First-principles data

DFT-HSE06 gives Co1 Ga7 N8 (Fmmm) (near configuration) (remark: doubtful: it includes the strain energy of another functional's geometry) a pair interaction energy E_int (negative values indicate attraction) of -0.054 eV.
DFT-HSE06 predicts that Al6 Hf1 Zr5 (Ima2) (two widely spaced dopants) (remark: doubtful: it includes the strain energy of another functional's geometry) has a pair interaction energy E_int (negative values indicate attraction) of 0.004 eV.
DFT-HSE06 gives As6 C1 In8 P1 (P1) (near configuration) (remark: doubtful: it includes the strain energy of another functional's geometry) a pair interaction energy E_int (negative values indicate attraction) of -0.008 eV.
DFT-PBEsol predicts that Al7 Co2 Ga1 Ir4 Rh2 (Cm) (dopant pair: middle) (remark: doubtful: the cell, or its vacuum, may be too small for this result) has a pair interaction energy E_int (negative values indicate attraction) of 0.022 eV.
DFT-HSE06 gives Mg2GaHg5Te8 (I-42m) (far pair) (remark: doubtful: it includes the strain energy of another functional's geometry) a pair interaction energy E_int (negative values indicate attraction) of 0.396 eV.
vdW-DF2 predicts that In7 O12 Pb1 (P1) (near configuration) (remark: doubtful: it includes the strain energy of another functional's geometry) has a pair interaction energy E_int (negative values indicate attraction) of -0.076 eV.
DFT-r2SCAN predicts that Al7 Cd1 Co2 Cu4 Ru2 (I4mm) (near configuration) (remark: doubtful: the reference from which the result counts may be unsound) has a pair interaction energy E_int (negative values indicate attraction) of -1.043 eV.
DFT-HSE06 gives Ta4PdIr11 (Amm2) (close pair) (remark: doubtful: it includes the strain energy of another functional's geometry) a pair interaction energy E_int (negative values indicate attraction) of -0.056 eV.
TM gives Hg2 S1 Se5 Te2 Zn6 (P1) (two widely spaced dopants) (remark: doubtful: it includes the strain energy of another functional's geometry) a pair interaction energy E_int (negative values indicate attraction) of -0.109 eV.
DFT-PBEsol gives Cd25 Fe2 S27 (I4mm) (dopant pair: middle) (remark: doubtful) a pair interaction energy E_int (negative values indicate attraction) of 0.241 eV.
r²SCAN+rVV10 predicts that Zr3Ti5PN7 (C222) (middle pair) (remark: doubtful) has a pair interaction energy E_int (negative values indicate attraction) of 0.635 eV.
DFT-PBEsol predicts that C24 Mo13 Si2 Ti13 (P1) (two widely spaced dopants) (remark: doubtful: the reference from which the result counts may be unsound) has a pair interaction energy E_int (negative values indicate attraction) of -1.553 eV.